DFT results

Task: estimate the r2SCAN+rVV10 result for monoclinic Rb$_3$As$_2$ (C2/c).
Answer: volume 35.8 Å³/atom

Q: What does r²SCAN give for tetragonal ScRu$_2$Ge (P4/mmm)?
A: The volume is 14.6 Å³/atom.